Simulation summary

- Mg2NiSi (space group No. 194): PBEsol+DMFT maximum dynamically screened moment of a d shell in the paramagnetic state 0.034 μB, maximum equal-time d-shell moment 0.913 μB, quasiparticle mass renormalisation 1.075